Calculated properties

Compound & Symmetry & System & Functional & Remark & Result \\
\hline
cubic zinc telluride & - & Sn-on-Zn substitution, charge q = 0, off-site relaxation of Sn, quasi-interstitial beside the vacant site & r2SCAN + T-matrix and Boltzmann transport & this method missed its lab check & κ$_L$ at 300 K with 1 × 10¹⁷ defects/cm³ 18.1 W m⁻¹ K⁻¹; lattice thermal conductivity at 300 K for a defect concentration of 1 × 10¹⁸ cm⁻³ 17.7 W m⁻¹ K⁻¹; lattice thermal conductivity (LTC) with 1 × 10^19 defects/cm^3 at T = 300 K 15.3 W m⁻¹ K⁻¹; lattice thermal conductivity (LTC) with 1 × 10^20 defects/cm^3 at T = 300 K 8.25 W m⁻¹ K⁻¹; phonon thermal conductivity at 300 K and a defect density of 1 × 10²¹ cm⁻³ 3.01 W m⁻¹ K⁻¹ \\
ZnInGaO$_4$ (IGZO) & R3m, #160 & As-on-In substitution, ordered approximant, 1×10²⁶ neutral defects/m³ & PBEsol (partly with r2SCAN force constants) + T-matrix and Boltzmann transport & the same calculation in r2SCAN missed its lab check; the real, disordered material conducts heat much less well & phonon thermal conductivity parallel to the c-axis at T = 300 K 14.0 W m⁻¹ K⁻¹ \\
wurtzite aluminium nitride & P6$_3$mc, #186 & Ir-on-Al substitution, orientation-averaged, defect charge -1, spin moment 3 μ$_B$, neglecting scattering by free electrons and holes & PBEsol (partly with r2SCAN force constants) + T-matrix and Boltzmann transport & the same calculation in r2SCAN missed its lab check on dopants that give free carriers; the defect's scattering is probably a little low; leaves out scattering by the defect's spin or reorientation & κ$_L$ at 300 K with 1 × 10¹⁷ defects/cm³ 309 W m⁻¹ K⁻¹; lattice thermal conductivity at 300 K for a defect concentration of 1 × 10¹⁸ cm⁻³ 292 W m⁻¹ K⁻¹; lattice thermal conductivity (LTC) with 1 × 10^19 defects/cm^3 at T = 300 K 233 W m⁻¹ K⁻¹; lattice thermal conductivity (LTC) with 1 × 10^20 defects/cm^3 at T = 300 K 102 W m⁻¹ K⁻¹; phonon thermal conductivity at 300 K and a defect density of 1 × 10²¹ cm⁻³ 23.0 W m⁻¹ K⁻¹ \\
α-gallium sesquioxide & R$\bar{3}$c, #167 & P-on-O substitution, 1×10²⁰ cm⁻³ defects in the +5 charge state, P displaced on relaxation into an interstitial–vacancy-like pair, without phonon–carrier scattering & PBEsol (partly with r2SCAN force constants) + T-matrix and Boltzmann transport & the same calculation in r2SCAN missed its lab check on dopants that give free carriers; the defect's scattering is probably a little low & κ$_{lat}$ perpendicular to c at 300 K 9.07 W m⁻¹ K⁻¹; phonon thermal conductivity parallel to the c-axis at T = 300 K 9.93 W m⁻¹ K⁻¹ \\
B4 zinc monoxide & - & Ni interstitial, orientation-averaged, defect charge +2, spin moment 2 μ$_B$, concentration 1·10²⁰ cm⁻³, neglecting scattering by free electrons and holes & PBEsol (partly with r2SCAN force constants) + T-matrix and Boltzmann transport & the same calculation in r2SCAN missed its lab check on dopants that give free carriers; the defect's scattering is probably a little low; leaves out scattering by the defect's spin or reorientation & lattice thermal conductivity at 300 K with a boundary scattering length of 20 nm 7.63 W m⁻¹ K⁻¹; lattice thermal conductivity at 300 K with a boundary scattering length of 100 nm 12.8 W m⁻¹ K⁻¹; lattice thermal conductivity at 300 K with a boundary scattering length of 1000 nm 20.2 W m⁻¹ K⁻¹ \\
sapphire (aluminum(III) oxide) & - & Si interstitial, charge state +2, free-carrier scattering neglected, defect concentration 1 × 10²⁰ cm⁻³, directionally averaged & r2SCAN + T-matrix and Boltzmann transport & this method missed its lab check on dopants that give free carriers; the defect's scattering is probably a little low & lattice thermal conductivity at 300 K with a boundary scattering length of 20 nm 9.36 W m⁻¹ K⁻¹; lattice thermal conductivity at 300 K with a boundary scattering length of 100 nm 14.0 W m⁻¹ K⁻¹; lattice thermal conductivity at 300 K with a boundary scattering length of 1000 nm 20.6 W m⁻¹ K⁻¹ \\
4H-SiC & P63mc & H on C's site, 4H polytype, quasi-cubic (k) C site, charge -1, H relaxed off the site, no free-carrier scattering, 1e20 defects/cm³, averaged over directions & HSE06 (partly with r2SCAN force constants) + T-matrix and Boltzmann transport & the same calculation in r2SCAN missed its lab check on dopants that give free carriers; from a small supercell, whose images affect the defect strongly; rough, as an atom is too loosely held to be harmonic & κ$_L$ (300 K, defect mass perturbation only) 449 W m⁻¹ K⁻¹ \\